Compound  Symmetry  System  Functional  Energy of formation [eV/atom]  measured
weberite calcium pyroantimonate  -  -  r²SCAN  -2.36  -
dicalcium nitride  #166  -  rev-vdW-DF2  -0.90  -
Na6SnBr8  #225  -  HSE06  -1.53  -
Ca2Ge7O16  #117  -  r2SCANh  -2.13  -
chalcopyrite zinc silicon arsenide  -  -  r2SCAN+rVV10  -0.27  formation enthalpy = -92.9 kJ/mol
Ag2ZnGeTe4  I-4  -  HSE06+D3  -0.18  -
YMn4In4Al4  #139  -  r²SCAN  -0.23  -
La3Ga3Al  #12  -  r2SCAN+rVV10  -0.67  -
Sr3MgGeN4  #52  -  r²SCAN  -0.85  -
LaRhSe3  #62  -  r2SCAN+rVV10  -1.44  -
ferrous pyrophosphate  #14  -  r2SCAN+U  -2.23  -
Cd5Al2Te8  #119  -  HSE06  -0.58  -
BaCdPF  P4/nmm  -  r²SCAN  -2.03  -
Hf3C2N  #71  -  PBEsol  -1.35  -
Zr3GeO8  #121  -  r2SCAN+rVV10  -3.34  -
Sr3Cu4Zn4  C2/m  no spin  r²SCAN  -0.11  -